Calculated properties

At the r2SCAN with HSE06 band edges level, an Al substitutional on Be (Al_{Be}) in tetragonal Be1 C1 N2 (I-4m2, tetragonal) (Δμ from equilibrium with the host's decomposition products) shows a formation energy (charge +1, Fermi level at VBM) of -0.69 eV. According to r2SCAN with HSE06 band edges, a Pb substitutional on Bi (Pb_{Bi}) in tetragonal Ag3 Bi1 O3 (I41, tetragonal) (8b position, fractional coordinates 0.1, 0.27, 0.38, equilibrated with the material's decomposition products) (remark: further charges may be stable) has a formation energy (charge -1, Fermi level at VBM) of 1.48 eV. According to r2SCAN+rVV10 with HSE06 band edges, an In-on-Mg antisite defect (In_{Mg}) in trigonal In2 Mg2 Se5 (P-3m1, trigonal) (optimal growth conditions for forming the defect) has a formation energy (charge +1, Fermi level at VBM) of -1.29 eV and a formation energy (charge 0, Fermi level at VBM) of 0.15 eV. According to r2SCAN with HSE06 band edges, Zn on V's site in AgZnVO4 (I-4) (in equilibrium with the phases into which the crystal would decompose) (remark: further charges may be stable) has a formation energy (charge 0, Fermi level at VBM) of 3.79 eV, a formation energy (charge -1, Fermi level at VBM) of 5.45 eV, a formation energy (charge -2, Fermi level at VBM) of 7.74 eV and a formation energy (charge -3, Fermi level at VBM) of 10.94 eV. According to r2SCAN with HSE06 band edges, O vacancy in Aurivillius-phase SrBi2Ta2O9 (Cmc21) (site 4a at 0 0.21 0.48, in the growth that favours it most) (remark: further charges may be stable) has a formation energy (charge +2, Fermi level at VBM) of -3.76 eV, a formation energy (charge +1, Fermi level at VBM) of -0.01 eV and a formation energy (charge 0, Fermi level at VBM) of 3.74 eV. At the r2SCAN+rVV10 with HSE06 band edges level, a S-on-In antisite defect (S_{In}) in orthorhombic In1 S3 Sc1 (Cmc21, orthorhombic) (optimal growth conditions for forming the defect) shows a formation energy (charge +3, Fermi level at VBM) of 1.26 eV, a formation energy (charge +1, Fermi level at VBM) of 0.53 eV, a formation energy (charge 0, Fermi level at VBM) of 1.42 eV and a formation energy (charge -1, Fermi level at VBM) of 2.55 eV. According to r2SCAN with HSE06 band edges, a S substitutional on O (S_{O}) in cotunnite HfO2 (Wyckoff position 4c at (0.48, 0.25, 0.84), growth conditions giving the defect its lowest formation energy) (remark: further charges may be stable) has a formation energy (charge +4, Fermi level at VBM) of -2.96 eV, a formation energy (charge +3, Fermi level at VBM) of -1.31 eV, a formation energy (charge +2, Fermi level at VBM) of -0.63 eV, a formation energy (charge +1, Fermi level at VBM) of 1.19 eV and a formation energy (charge 0, Fermi level at VBM) of 2.30 eV. According to r2SCAN+rVV10 with HSE06 band edges, a vacant Mg site (Va_{Mg}) in tetragonal Ge1 Mg1 Sb2 (I-42d, tetragonal) (optimal growth conditions for forming the defect) (remark: further charges may be stable) has a formation energy (charge 0, Fermi level at VBM) of 1.48 eV, a formation energy (charge -1, Fermi level at VBM) of 1.73 eV and a formation energy (charge -2, Fermi level at VBM) of 1.91 eV. At the r2SCAN with HSE06 band edges level, a vacant Ge site (Va_{Ge}) in triclinic Ge2 Lu2 O7 (P-1, triclinic) (Wyckoff position 2i (0.3, 0.33, 0.73), at the chemical potential limit that most favours the defect) (remark: further charges may be stable) shows a formation energy (charge -2, Fermi level at VBM) of 10.68 eV, a formation energy (charge -3, Fermi level at VBM) of 13.53 eV and a formation energy (charge -4, Fermi level at VBM) of 16.39 eV. According to r2SCAN with HSE06 band edges, La on Hg's site in HgRh2Se4 (Fd-3m) (in the growth that favours it most) (remark: further charges may be stable) has a formation energy (charge +1, Fermi level at VBM) of 1.37 eV and a formation energy (charge 0, Fermi level at VBM) of 2.31 eV. At the r2SCAN with HSE06 band edges level, a C substitutional on O (C_{O}) in celestite (SrSO4) (Wyckoff position 4c at (0.41, 0.25, 0.91), growth conditions giving the defect its lowest formation energy) shows a formation energy (charge +4, Fermi level at VBM) of -3.41 eV, a formation energy (charge +2, Fermi level at VBM) of -0.37 eV, a formation energy (charge +1, Fermi level at VBM) of 2.27 eV, a formation energy (charge 0, Fermi level at VBM) of 5.09 eV, a formation energy (charge -1, Fermi level at VBM) of 9.46 eV and a formation energy (charge -2, Fermi level at VBM) of 14.49 eV. At the r2SCAN+rVV10 with HSE06 band edges level, a Nd substitutional on Zn (Nd_{Zn}) in defect chalcopyrite ZnGa2Te4 (optimal growth conditions for forming the defect) shows a formation energy (charge +1, Fermi level at VBM) of 1.14 eV, a formation energy (charge 0, Fermi level at VBM) of 2.56 eV, a formation energy (charge -1, Fermi level at VBM) of 4.35 eV and a formation energy (charge -2, Fermi level at VBM) of 6.45 eV. At the r2SCAN+rVV10 with HSE06 band edges level, a vacant Sn site (Va_{Sn}) in tetragonal As4 Ga2 Mg1 Sn1 (I-42m, tetragonal) (optimal growth conditions for forming the defect) (remark: further charges may be stable) shows a formation energy (charge +2, Fermi level at VBM) of 1.68 eV, a formation energy (charge +1, Fermi level at VBM) of 2.32 eV, a formation energy (charge 0, Fermi level at VBM) of 2.73 eV, a formation energy (charge -1, Fermi level at VBM) of 3.54 eV, a formation energy (charge -2, Fermi level at VBM) of 4.50 eV and a formation energy (charge -3, Fermi level at VBM) of 5.89 eV. At the r2SCAN with HSE06 band edges level, an Al substitutional on Si (Al_{Si}) in monoclinic Ca5 N6 Si2 (C2/m, monoclinic) (Wyckoff position 4i (0.33, 0, 0.43), at the chemical potential limit that most favours the defect) (remark: further charges may be stable) shows a formation energy (charge 0, Fermi level at VBM) of 1.21 eV and a formation energy (charge -1, Fermi level at VBM) of 1.76 eV. According to r2SCAN with HSE06 band edges, Nd on Ca's site in Ca2SnO4 (Pbam) (in the growth that favours it most) has a formation energy (charge +1, Fermi level at VBM) of -2.93 eV, a formation energy (charge 0, Fermi level at VBM) of 1.52 eV and a formation energy (charge -1, Fermi level at VBM) of 6.35 eV. According to r2SCAN with HSE06 band edges, a vacant Zn site (Va_{Zn}) in orthorhombic Cd1 S2 Zn1 (Pna21, orthorhombic) (optimal growth conditions for forming the defect) has a formation energy (charge +4, Fermi level at VBM) of 1.46 eV, a formation energy (charge +2, Fermi level at VBM) of 1.08 eV, a formation energy (charge +1, Fermi level at VBM) of 2.01 eV, a formation energy (charge 0, Fermi level at VBM) of 2.50 eV, a formation energy (charge -1, Fermi level at VBM) of 3.23 eV and a formation energy (charge -2, Fermi level at VBM) of 4.50 eV. At the r2SCAN with HSE06 band edges level, an interstitial H atom (H_{i}) in monoclinic Al1 Cu1 S1 Te1 (Cc, monoclinic) (optimal growth conditions for forming the defect) shows a formation energy (charge +1, Fermi level at VBM) of 1.07 eV, a formation energy (charge 0, Fermi level at VBM) of 1.85 eV and a formation energy (charge -1, Fermi level at VBM) of 2.79 eV. At the r2SCAN+rVV10 with HSE06 band edges level, Ga on Sr's site in Sr2GaSiP (P21/m) (site 2e at 0.18 0.25 0.4, in the growth that favours it most) shows a formation energy (charge +1, Fermi level at VBM) of 1.94 eV, a formation energy (charge 0, Fermi level at VBM) of 2.36 eV and a formation energy (charge -1, Fermi level at VBM) of 2.81 eV. At the r2SCAN+rVV10 with HSE06 band edges level, a Nd substitutional on Cd (Nd_{Cd}) in cubic Cd3 Mg1 Se4 (P-43m, cubic) (optimal growth conditions for forming the defect) shows a formation energy (charge +1, Fermi level at VBM) of -0.30 eV and a formation energy (charge 0, Fermi level at VBM) of 1.71 eV. According to r2SCAN with HSE06 band edges, an interstitial H atom (H_{i}) in monoclinic Ag2 F8 Zn3 (C2/m, monoclinic) (optimal growth conditions for forming the defect) has a formation energy (charge +1, Fermi level at VBM) of -0.77 eV, a formation energy (charge 0, Fermi level at VBM) of 2.46 eV and a formation energy (charge -1, Fermi level at VBM) of 5.04 eV. According to r2SCAN with HSE06 band edges, a native H interstitial (H_{i}) in monoclinic Cd2 H2 O6 S1 (C2/c, monoclinic) (optimal growth conditions for forming the defect) has a formation energy (charge +1, Fermi level at VBM) of -1.64 eV and a formation energy (charge -1, Fermi level at VBM) of 5.77 eV. According to r2SCAN+rVV10 with HSE06 band edges, Te on Cd's site in Cd4Te3S (Pmn21) (site 2a at 0 0.83 0.46, in the growth that favours it most) has a formation energy (charge +2, Fermi level at VBM) of 0.71 eV, a formation energy (charge +1, Fermi level at VBM) of 0.85 eV, a formation energy (charge 0, Fermi level at VBM) of 1.45 eV, a formation energy (charge -1, Fermi level at VBM) of 2.89 eV and a formation energy (charge -2, Fermi level at VBM) of 4.36 eV. According to r2SCAN with HSE06 band edges, a Li substitutional on Ca (Li_{Ca}) in monoclinic Ca1 Ge1 O5 Si1 (C2/c, monoclinic) (optimal growth conditions for forming the defect) (remark: further charges may be stable) has a formation energy (charge +1, Fermi level at VBM) of 2.62 eV, a formation energy (charge 0, Fermi level at VBM) of 1.63 eV and a formation energy (charge -1, Fermi level at VBM) of 3.17 eV. At the r2SCAN+rVV10 with HSE06 band edges level, a vacant Ba site (Va_{Ba}) in tetragonal Ba2 Hf1 S2 Se2 (I4/mmm, tetragonal) (optimal growth conditions for forming the defect) (remark: further charges may be stable) shows a formation energy (charge +4, Fermi level at VBM) of -0.13 eV, a formation energy (charge +3, Fermi level at VBM) of 0.04 eV, a formation energy (charge +2, Fermi level at VBM) of 0.24 eV, a formation energy (charge 0, Fermi level at VBM) of 2.49 eV and a formation energy (charge -2, Fermi level at VBM) of 3.44 eV.